DFT results

AlGaCoFe (space group Pmmm) was studied in DFT-r2SCAN, where its V_zz at the Ga nucleus equals -2.11 ×10²¹ V/m², its Ga quadrupolar asymmetry parameter η_Q equals 0.80, its abs(C_Q) for Ga equals 8.73 MHz, its highest pure quadrupole resonance frequency of gallium equals 4.81 MHz, its V_zz at the Al nucleus equals 0.88 ×10²¹ V/m² and its Al quadrupolar asymmetry parameter η_Q equals 0.96. SnZnBa₂Te₅ (space group Cmc2₁) was studied in r2SCAN+rVV10, where its V_zz at the Zn nucleus equals 11.7 ×10²¹ V/m², its Zn quadrupolar asymmetry parameter η_Q equals 0.12, its abs(C_Q) for Zn equals 34.5 MHz and its highest pure quadrupole resonance frequency of zinc equals 10.3 MHz. Within DFT-r2SCAN, Co₄YB (space group P6/mmm) is found to have a V_zz at the B nucleus of -0.49 ×10²¹ V/m², a B quadrupolar asymmetry parameter η_Q of 0.46, an abs(C_Q) for B of 0.477 MHz and a highest pure quadrupole resonance frequency of boron of 0.246 MHz. Within r2SCAN+rVV10, Pb2PuCl8 (space group C2/m) is found to have a V_zz at the Pb nucleus of -16.2 ×10²¹ V/m² and a Pb quadrupolar asymmetry parameter η_Q of 0.51. Within r2SCAN+rVV10, K₂SiTe₅ (space group I4/mcm) is found to have a V_zz at the Si nucleus of -0.73 ×10²¹ V/m² and a Si quadrupolar asymmetry parameter η_Q of 0.00. C₃₈H₂₈N₂O₈ (space group P-1) was studied in r2SCAN+rVV10, where its V_zz at the N nucleus equals -8.11 ×10²¹ V/m², its N quadrupolar asymmetry parameter η_Q equals 0.25, its abs(C_Q) for N equals 4.01 MHz and its highest pure quadrupole resonance frequency of nitrogen equals 3.25 MHz. Within DFT-r2SCAN, AgCuIn2S4 (space group I-4) is found to have a V_zz at the Ag nucleus of -0.33 ×10²¹ V/m², an Ag quadrupolar asymmetry parameter η_Q of 0.00, a V_zz at the Cu nucleus of 1.11 ×10²¹ V/m², a Cu quadrupolar asymmetry parameter η_Q of 0.00, an abs(C_Q) for Cu of 5.91 MHz and a highest pure quadrupole resonance frequency of copper of 2.95 MHz. ThAg₂BaI₈ (space group P-1) was studied in r2SCAN+rVV10, where its V_zz at the Ag nucleus equals -6.97 ×10²¹ V/m², its Ag quadrupolar asymmetry parameter η_Q equals 0.71, its V_zz at the Ba nucleus equals 6.36 ×10²¹ V/m², its Ba quadrupolar asymmetry parameter η_Q equals 0.50, its abs(C_Q) for Ba equals 36.3 MHz and its highest pure quadrupole resonance frequency of barium equals 18.9 MHz. C₃₂H₂₂Cd₂N₆O₁₄ (space group P-1) was studied in r2SCAN+rVV10, where its V_zz at the Cd nucleus equals -4.57 ×10²¹ V/m² and its Cd quadrupolar asymmetry parameter η_Q equals 0.73. Ni₂TaTeSe (space group Pnma) was studied in r2SCAN+rVV10, where its V_zz at the Se nucleus equals 13.2 ×10²¹ V/m² and its Se quadrupolar asymmetry parameter η_Q equals 0.09. SnZn₂Ba₂ (space group Cmmm) was studied in DFT-r2SCAN, where its V_zz at the Ba nucleus equals 8.01 ×10²¹ V/m², its Ba quadrupolar asymmetry parameter η_Q equals 0.29, its abs(C_Q) for Ba equals 45.7 MHz, its highest pure quadrupole resonance frequency of barium equals 23.2 MHz, its V_zz at the Zn nucleus equals 5.74 ×10²¹ V/m² and its Zn quadrupolar asymmetry parameter η_Q equals 0.64. Ni2IrAu (space group P4/mmm) was studied in DFT-r2SCAN, where its V_zz at the Ni nucleus equals -0.81 ×10²¹ V/m², its Ni quadrupolar asymmetry parameter η_Q equals 0.00, its abs(C_Q) for Ni equals 3.18 MHz and its highest pure quadrupole resonance frequency of nickel equals 1.59 MHz. Within DFT-r2SCAN, CrNbGe (space group P-62m) is found to have a V_zz at the Nb nucleus of -3.54 ×10²¹ V/m², a Nb quadrupolar asymmetry parameter η_Q of 0.14, an abs(C_Q) for Nb of 27.4 MHz, a highest pure quadrupole resonance frequency of niobium of 4.56 MHz, a V_zz at the Cr nucleus of -0.72 ×10²¹ V/m² and a Cr quadrupolar asymmetry parameter η_Q of 0.42. Within r2SCAN+rVV10, NaInThBr6 (space group P-31c) is found to have a V_zz at the Br nucleus of 7.80 ×10²¹ V/m², a Br quadrupolar asymmetry parameter η_Q of 0.75, an abs(C_Q) for Br of 58.2 MHz and a highest pure quadrupole resonance frequency of bromine of 31.7 MHz. PtAg₂F₆ (space group R-3) was studied in r2SCAN+rVV10, where its V_zz at the Ag nucleus equals 3.44 ×10²¹ V/m², its Ag quadrupolar asymmetry parameter η_Q equals 0.00, its V_zz at the F nucleus equals 19.6 ×10²¹ V/m² and its F quadrupolar asymmetry parameter η_Q equals 0.03. Within DFT-r2SCAN, CdSrF₄ (space group I4₁/a) is found to have a V_zz at the F nucleus of 3.27 ×10²¹ V/m² and a F quadrupolar asymmetry parameter η_Q of 0.82. Within r2SCAN+rVV10, C₂₂H₃₀N₁₂O₈Zn (space group P-1) is found to have a V_zz at the Zn nucleus of -5.76 ×10²¹ V/m², a Zn quadrupolar asymmetry parameter η_Q of 0.74, an abs(C_Q) for Zn of 17.0 MHz and a highest pure quadrupole resonance frequency of zinc of 4.69 MHz. Within DFT-r2SCAN, Pd₂SrB₂C (space group I4/mmm) is found to have a V_zz at the C nucleus of -2.55 ×10²¹ V/m² and a C quadrupolar asymmetry parameter η_Q of 0.00. Within r2SCAN+U, CsAgNpBr5 (space group C2/c) is found to have a V_zz at the Cs nucleus of 5.95 ×10²¹ V/m², a Cs quadrupolar asymmetry parameter η_Q of 0.47, an abs(C_Q) for Cs of 0.494 MHz, a highest pure quadrupole resonance frequency of cesium of 0.103 MHz, a V_zz at the Ag nucleus of -2.98 ×10²¹ V/m² and an Ag quadrupolar asymmetry parameter η_Q of 0.54. C8H5F3N2O (space group P-1) was studied in r2SCAN+rVV10, where its V_zz at the O nucleus equals -13.0 ×10²¹ V/m², its O quadrupolar asymmetry parameter η_Q equals 0.63, its abs(C_Q) for O equals 8.07 MHz and its highest pure quadrupole resonance frequency of oxygen equals 2.27 MHz. Within DFT-r2SCAN, AuIn (space group P63/mmc) is found to have a V_zz at the In nucleus of 2.95 ×10²¹ V/m², an In quadrupolar asymmetry parameter η_Q of 0.00, an abs(C_Q) for In of 55.1 MHz and a highest pure quadrupole resonance frequency of indium of 9.19 MHz. MnPtTeO6 (space group P-31c) was studied in r2SCAN+U, where its V_zz at the O nucleus equals -14.7 ×10²¹ V/m², its O quadrupolar asymmetry parameter η_Q equals 0.37, its abs(C_Q) for O equals 9.08 MHz and its highest pure quadrupole resonance frequency of oxygen equals 2.65 MHz. In₂YLa (space group P4/mmm) was studied in DFT-r2SCAN, where its V_zz at the La nucleus equals -0.43 ×10²¹ V/m², its La quadrupolar asymmetry parameter η_Q equals 0.00, its abs(C_Q) for La equals 2.16 MHz, its highest pure quadrupole resonance frequency of lanthanum equals 0.464 MHz, its V_zz at the Y nucleus equals 0.70 ×10²¹ V/m² and its Y quadrupolar asymmetry parameter η_Q equals 0.00. Within r2SCAN+rVV10, ZrPbRb₂Se₄ (space group P2/m) is found to have a V_zz at the Pb nucleus of 6.14 ×10²¹ V/m², a Pb quadrupolar asymmetry parameter η_Q of 0.34, a V_zz at the Zr nucleus of -7.16 ×10²¹ V/m², a Zr quadrupolar asymmetry parameter η_Q of 0.29, an abs(C_Q) for Zr of 30.5 MHz and a highest pure quadrupole resonance frequency of zirconium of 8.99 MHz.